DFT results

* 4H-SiC (space group P6_3mc, no. 186), rhodium interstitial defect, 4H polytype, charge +2, spin 1/2, about Cs symmetry, nucleus: Si with 4 C at 1.86 to 1.88 Å, 4.05 Å from the atom with the most spin: DD-PBE0 on HSE06 geometries (remark: the isotropic part lacks core polarization) isotropic ²⁹Si hyperfine coupling a -55.5 MHz, axial ²⁹Si hyperfine coupling b (A∥ = a + 2b) -7.79 MHz